{"compound": "Si(110):H", "system": "reaction SnH4(g) + H* → SnH3* + H2(g) (exchange with a surface group; the molecule's Sn atom gives one of its own H atoms to the leaving group, and takes the surface's) at a surface Si atom, 1.25 nm² surface cell", "method": "ωB97M-V//r2SCAN+rVV10", "remark": "not checked against measurements", "adsorption energy before reaction (negative if bound) [eV]": -0.23, "reaction energy (from the separated reactants to the separated products) [eV]": -0.39, "reaction energy (from the separated reactants to the adsorbed products, before desorption) [eV]": -0.44, "desorption energy of the gaseous product [eV]": 0.05}
{"compound": "α-cristobalite SiO2(101) with 4.9 single silanols per nm²", "system": "reaction O-H* + CoCp2 → O-Co(C5H5)* + CpH (first ligand exchange), 1.63 nm² cell", "method": "rev-vdW-DF2//r2SCAN+rVV10", "remark": "not checked against measurements", "adsorption energy before reaction (negative if bound) [eV]": -0.63, "reaction energy (from the separated reactants to the adsorbed products, before desorption) [eV]": -0.18}